{"formula": "K4Pd2SO5", "sg": "Cm, #8", "xc": "PBEsol", "atomic volume [Å3/atom]": 15}
{"formula": "Hf2Nb2CN2", "sg": "Imm2, #44", "xc": "r²SCAN", "atomic volume [Å3/atom]": 13}
{"formula": "TaIrRuAl", "sg": "R3m, #160", "xc": "HISS", "atomic volume [Å3/atom]": 15}
{"formula": "NaZrS2", "sg": "R-3m", "xc": "HSE06", "atomic volume [Å3/atom]": 20}